First-principles data

Within PBE, CuBeS2 in I-42d is found to have a bulk modulus B_0 of 86 GPa.

ThSiTe in I4/mmm was studied in r2SCAN, where its bulk modulus B_0 equals 76 GPa.

Within r2SCAN, KPd2Ge2 in I4/mmm, No. 139 is found to have a bulk modulus B_0 of 42 GPa.

Pt2RhSi in C2/m, No. 12 was studied in r2SCAN, where its bulk modulus B_0 equals 228 GPa.

Mg2Si in Fm-3m was studied in PBE, where its bulk modulus B_0 equals 54 GPa. Experimentally, Mg2Si (Fm-3m) has a bulk modulus of 57 GPa.

Within r2SCAN, ordered Hf0.5Zr0.5O2 in P21, No. 4 is found to have a bulk modulus B_0 of 214 GPa.

Within PBE, ZrB in R-3m is found to have a bulk modulus B_0 of 153 GPa.

Ir3Te6I2 in R-3, No. 148 was studied in r2SCAN, where its bulk modulus B_0 equals 67 GPa.

Within r²SCAN+rVV10, MgPtTe in F-43m, No. 216 is found to have a bulk modulus B_0 of 102 GPa.

Within r2SCAN, RbTi3PbBi4 in P6/mmm, No. 191 is found to have a bulk modulus B_0 of 25 GPa.

Within r2SCAN, ThSn in Cmcm, No. 63 (nonmagnetic calculation) is found to have a bulk modulus B_0 of 78 GPa.

NaCeSe2 in R-3m, No. 166 was studied in PBE, where its bulk modulus B_0 equals 33 GPa.